DFT results

With ωB97X-D3(BJ), we obtain for the protolytic ligand exchange Hf(N(CH3)2)4 + HCOOH → Hf(N(CH3)2)3(HCOO) + HN(CH3)2 in the gas phase a reaction entropy ΔSr (298 K, 1 bar) of -14.1 J/(mol K) and a zero-point vibrational energy contribution to the heat of reaction of 7.1 kJ mol⁻¹.
With ωB97X-D3(BJ), we obtain for the gas-phase protolysis TaBr3F2 + HF → TaBr2F3 + HBr a reaction entropy ΔSr (298 K, 1 bar) of 15.4 J/(mol K) and a zero-point vibrational energy contribution to the heat of reaction of -4.7 kJ mol⁻¹.
With ωB97X-D3(BJ), we obtain for the gas-phase reaction HfCp2Cl2 + Si(NH2)4 → Hf(NHSi(NH2)3)Cp2Cl + HCl (second reactant: a molecular model of an amino group; surface modeled: silicon nitride) a reaction entropy ΔSr (298 K, 1 bar) of -30.5 J/(mol K) and a zero-point vibrational energy contribution to the heat of reaction of -11.3 kJ mol⁻¹.
Calculations on the gas-phase conversion of VCl4 to V(NH2NH)Cl3 via protonolysis by N2H4 with release of HCl with ωB97X-D3(BJ) yield a reaction entropy ΔSr (298 K, 1 bar) of -8.3 J/(mol K) and a zero-point vibrational energy contribution to the heat of reaction of -10.0 kJ mol⁻¹.
With ωB97X-D3(BJ), we obtain for the gas-phase conversion of Sc(CH3O)2Br to Sc(CH3O)3 via protonolysis by CH3OH with release of HBr a reaction entropy ΔSr (298 K, 1 bar) of -4.9 J/(mol K) and a zero-point vibrational energy contribution to the heat of reaction of -14.0 kJ mol⁻¹.
Calculations on RuCl4 + Si2H6 → RuHCl3 + SiH3SiH2Cl (gas-phase ligand exchange) with ωB97X-D3(BJ) (remark: a ground state's spin is unsure) yield a reaction entropy ΔSr (298 K, 1 bar) of 25.0 J/(mol K) and a zero-point vibrational energy contribution to the heat of reaction of 3.4 kJ mol⁻¹.
Calculations on the gas-phase ligand exchange Co(EtCp)2 + AlH3 → CoH(EtCp) + AlH2(EtCp) with ωB97X-D3(BJ) yield a reaction entropy ΔSr (298 K, 1 bar) of 72.7 J/(mol K) and a zero-point vibrational energy contribution to the heat of reaction of 1.3 kJ mol⁻¹.
Calculations on the gas-phase ligand exchange Ir(EtCp)(cod) + AlCl3 → Ir(cod)Cl + Al(EtCp)Cl2 (cod: 1,5-cyclooctadiene) with ωB97X-D3(BJ) yield a reaction entropy ΔSr (298 K, 1 bar) of 34.5 J/(mol K) and a zero-point vibrational energy contribution to the heat of reaction of -0.5 kJ mol⁻¹.
Calculations on the gas-phase conversion of RuH2F3 to RuH3F2 via protonolysis by H2 with release of HF with ωB97X-D3(BJ) (remark: a species has a lower, rearranged form; a species is a high-lying doublet, not what would really form) yield a reaction entropy ΔSr (298 K, 1 bar) of 27.6 J/(mol K) and a zero-point vibrational energy contribution to the heat of reaction of 7.2 kJ mol⁻¹.
With ωB97X-D3(BJ), we obtain for the gas-phase addition MoO2Cl2 + H2S → MoO(OH)(SH)Cl2 a reaction entropy ΔSr (298 K, 1 bar) of -149.2 J/(mol K) and a zero-point vibrational energy contribution to the heat of reaction of 14.6 kJ mol⁻¹.
Calculations on TaH(CH3)3Cl + AlH3 → TaH2(CH3)3 + AlH2Cl (gas-phase ligand exchange) with ωB97X-D3(BJ) yield a reaction entropy ΔSr (298 K, 1 bar) of 30.4 J/(mol K) and a zero-point vibrational energy contribution to the heat of reaction of -2.5 kJ mol⁻¹.
With ωB97X-D3(BJ), we obtain for the gas-phase protolysis WH2Cp2 + CH3CH2OH → WH(CH3CH2O)Cp2 + H2 a reaction entropy ΔSr (298 K, 1 bar) of -54.9 J/(mol K) and a zero-point vibrational energy contribution to the heat of reaction of -19.4 kJ mol⁻¹.
With ωB97X-D3(BJ), we obtain for the gas-phase protolysis RuClF(CO)3 + HF → RuF2(CO)3 + HCl a reaction entropy ΔSr (298 K, 1 bar) of -2.6 J/(mol K) and a zero-point vibrational energy contribution to the heat of reaction of -4.1 kJ mol⁻¹.
With ωB97X-D3(BJ), we obtain for the insertion reaction SiH(CH3)3 + GeH2 → CH3Si(CH3)2GeH3 in the gas phase a reaction entropy ΔSr (298 K, 1 bar) of -149.3 J/(mol K) and a zero-point vibrational energy contribution to the heat of reaction of 11.6 kJ mol⁻¹.
Calculations on the gas-phase ligand exchange Ir(CH2CHCHCH2)Cp + Al(CH3)3 → Ir(CH2CHCHCH2)(CH3) + Al(CH3)2Cp with ωB97X-D3(BJ) yield a reaction entropy ΔSr (298 K, 1 bar) of 24.1 J/(mol K) and a zero-point vibrational energy contribution to the heat of reaction of -2.5 kJ mol⁻¹.
Calculations on the gas-phase protolysis Rh(cod)Cp + PH3 → Rh(PH2)(cod) + CpH (cod: 1,5-cyclooctadiene) with ωB97X-D3(BJ) yield a reaction entropy ΔSr (298 K, 1 bar) of 36.2 J/(mol K) and a zero-point vibrational energy contribution to the heat of reaction of 3.6 kJ mol⁻¹.
With ωB97X-D3(BJ), we obtain for the gas-phase ligand exchange between Sn(N(CH3)2)4 and Al(CH3)3 yielding Sn(N(CH3)2)3(CH3) and Al(N(CH3)2)(CH3)2 a reaction entropy ΔSr (298 K, 1 bar) of 14.0 J/(mol K) and a zero-point vibrational energy contribution to the heat of reaction of 4.8 kJ mol⁻¹.
Calculations on the gas-phase ligand exchange ScCp2Cl + Al(CH3)3 → Sc(CH3)CpCl + Al(CH3)2Cp with ωB97X-D3(BJ) yield a reaction entropy ΔSr (298 K, 1 bar) of 20.4 J/(mol K) and a zero-point vibrational energy contribution to the heat of reaction of -4.9 kJ mol⁻¹.
With ωB97X-D3(BJ), we obtain for the gas-phase ligand exchange Cu(iPr-amd) + SiH3N(CH3)2 → Cu(N(CH3)2) + SiH3N(C(CH3)(NCH(CH3)2))(CH(CH3)2) (iPr-amd: N,N'-diisopropylacetamidinate) a reaction entropy ΔSr (298 K, 1 bar) of -2.9 J/(mol K).
Calculations on the gas-phase abstraction HfCl4 + GeH3 → HfCl3 + GeH3Cl with ωB97X-D3(BJ) yield a reaction entropy ΔSr (298 K, 1 bar) of 13.3 J/(mol K) and a zero-point vibrational energy contribution to the heat of reaction of 7.6 kJ mol⁻¹.
Calculations on the gas-phase protolysis MoHCp2F + HF → MoCp2F2 + H2 with ωB97X-D3(BJ) yield a reaction entropy ΔSr (298 K, 1 bar) of -28.7 J/(mol K) and a zero-point vibrational energy contribution to the heat of reaction of -12.9 kJ mol⁻¹.
With ωB97X-D3(BJ), we obtain for Ta(CH3)3Cl2 + Zn(C2H5)2 → Ta(C2H5)(CH3)2Cl2 + Zn(C2H5)(CH3) (gas-phase ligand exchange) a reaction entropy ΔSr (298 K, 1 bar) of 12.7 J/(mol K) and a zero-point vibrational energy contribution to the heat of reaction of 0.5 kJ mol⁻¹.
Calculations on Rh(hfac)(CO) + CH3CH2I → Rh(C2H5)(hfac)I(CO) (gas phase, oxidative addition) (hfac: hexafluoroacetylacetonate) with ωB97X-D3(BJ) yield a reaction entropy ΔSr (298 K, 1 bar) of -187.6 J/(mol K) and a zero-point vibrational energy contribution to the heat of reaction of 5.3 kJ mol⁻¹.
Calculations on the gas-phase conversion of Mo(NH2)3Cl to Mo(NH2)4 via protonolysis by NH3 with release of HCl with ωB97X-D3(BJ) yield a reaction entropy ΔSr (298 K, 1 bar) of -33.7 J/(mol K) and a zero-point vibrational energy contribution to the heat of reaction of -4.9 kJ mol⁻¹.